Mg3ZnO4(010) surface [Cm, #8], 6.6 Å film by DFT-LDA → electron affinity (EA) 3.43 eV
Mn3Fe4 [R3, #146], Ni at the Fe position (site 2 of 2), 1 in 20 by DFT (r2SCAN) (remark: doubtful: the cells may be in different spin or electronic states, so their differences needn't come from the stated change) → ΔE_sub -5.38 eV
Ni2AuInSb [P3m1, #156] by DFT-LDA → density of states within about 0.2 eV of the Fermi energy 0.404 states/eV per atom
OsHBr6 [C2/m] by DFT-LDA → net magnetic moment μ 0.00 μ_B/atom
BaH4O2Br2(001) surface [C2/c, #15], 11.4 Å film by r²SCAN+D3(BJ)-ATM → computed E_g^dir 5.170 eV
yuanjiangite (AuSn), W at the Au position, 1 in 16 by SG4 (remark: doubtful: it includes the strain energy of another functional's geometry) → ΔE_sub 2.47 eV
CaLaPd2As2 [P-3m1, #164] by DFT (PBEsol) → volume 21.2 Å³/atom
AlB2-type scandium diboride(10-11) surface [P6/mmm, #191], 17.1 Å film by DFT (PBEsol) → computed bandgap 0.00 eV; vs experiment: bulk ScB2 (P6/mmm): band gap 0 eV (a metal, no gap)
TaSi7C8 [R3m] by DFT (r2SCAN) → formation enthalpy -0.25 eV per atom
ScCuSnS3 [Cmc21] by MACE-MPA-0 (machine-learned potential) → formation enthalpy -0.98 eV per atom
W2CoPt [I4/mmm, #139], neutral Co-on-W antisite defect, 36-atom cell, from the pure elements by DFT (PBEsol) → formation energy 0.34 eV
Sb5As3Se12 [Pm, #6] by DFT-LDA (remark: doubtful: it includes the strain energy of another functional's geometry) → alloy formation enthalpy from the Pnma parent compounds Sb2Se3 and As2Se3 12.84 meV atom⁻¹
Sc3InTi2Zn2N2 [Fmmm] by BEEF-vdW (remark: doubtful: the cell and its end members may not have kept one structure) → alloy formation enthalpy from the P4/mmm parent compounds Sc2TiZnN and In2TiZnN -0.139 meV atom⁻¹
La4SOSe4 [Amm2, #38] by DFT (PBEsol) → calculated density 5.987 g/cm^3, average nearest-neighbour interatomic distance 2.724 Å, unit cell dimension a 9.279 Å, b-axis lattice constant 4.127 Å, c-axis lattice parameter 13.32 Å, mean bond length at the S site for 4-fold coordination 2.830 Å
CrIr2Rh [Ama2], (100) surface, 8.5 Å film by DFT-LDA (remark: doubtful) → net magnetic moment μ 0.13 μ_B/atom
Rb4CdZnSn2 [C2/m, #12] by DFT (r2SCAN) → formation enthalpy -0.26 eV per atom
RhZn2Ga(0001) surface [P63/mmc, #194], 11.9 Å film by DFT (PBEsol) → specific surface energy 1.22 J m-2
AuAg3 [I4/mmm, #139], Cu at the Au position, 1 in 8 by hybrid DFT (HSE06) → ΔE_sub 0.45 eV
Ti2VSi2Ge(010) surface [Cmmm, #65], 12.8 Å film by hybrid DFT (HSE06) (remark: doubtful: it includes the strain energy of another functional's geometry) → specific surface energy 1.11 J m-2
Mg3Ir2CuIn3(10-10) surface [P-62m, #189], 13.2 Å film by vdW-DF-cx (remark: doubtful) → density of states within about 0.2 eV of the Fermi energy 0.390 states/eV per atom
Nb5C2(110) surface [C2/c, #15], 10.0 Å film by TASK → WF 3.27 eV
Rh5CoAl4 [P4/mmm] by DFT (r2SCAN) → elastic stiffness coefficient c13 164.6 GPa, elastic stiffness coefficient c33 259.7 GPa, elastic stiffness coefficient c44 124.7 GPa, max. atomic spin moment m_s 2.287 Bohr magnetons, Voigt-Reuss-Hill Poisson ratio ν_VRH 0.289, longitudinal wave speed c_L in a polycrystal 6.348 km/s
PbGeTeO6(11-20) surface [P312, #149], 10.2 Å film by DFT (PBEsol) → specific surface energy 0.94 J m-2
Ni7GaP2 [I4/mmm, #139] by optPBE-vdW (remark: doubtful: it includes the strain energy of another functional's geometry) → formation enthalpy -0.40 eV per atom
monoclinic tantalum(IV) telluride [C2/m, #12], Sb at the Te position (site 3 of 3), 1 in 18 by r²SCAN-L → density of states within about 0.4 eV of the Fermi energy 0.431 states/eV per atom
PbGaBO4 [Pnma, #62] by MACE-MPA-0 (machine-learned potential) → formation enthalpy -2.07 eV per atom
RuIr3 [P63/mmc, #194], Co at the Ru position, 1 in 6 by AM05 → density of states within about 0.4 eV of the Fermi energy 1.125 states/eV per atom, near-E_F spin polarization -1.82 %, total magnetic moment per cell 2.182 Bohr magnetons, max. atomic spin moment m_s 1.598 Bohr magnetons
ScSe2, (001) film, about 10 Å thick, with Te for the outermost Se by DFT (PBEsol) → average nearest-neighbour interatomic distance 2.592 Å, height difference Δz between the highest and lowest atoms 9.302 Å, nearest-neighbour separation between a substitutional atom and the host film 2.558 Å
YPd7Si2 [I4/mmm, #139], neutral O interstitial, 30-atom cell, from the pure elements by SevenNet-l3i5 (machine-learned potential) → formation energy 0.04 eV
La2AgIr3Ge4 [C222, #21], neutral Ge-on-Ir antisite defect (4-fold site), 30-atom cell, from the pure elements by PET-OMAD-S (machine-learned potential) → formation energy -0.23 eV
CaIn3Bi2(001) surface [C2/c, #15], 8.9 Å film by DFT (PBEsol) (remark: doubtful: the cells may differ in a second way, such as a distortion that only some of them made, so their differences needn't come from the stated change) → specific surface energy 0.39 J m-2
Ti4CoAl3 [Cm, #8] by HSE03 → volume 15.3 Å³/atom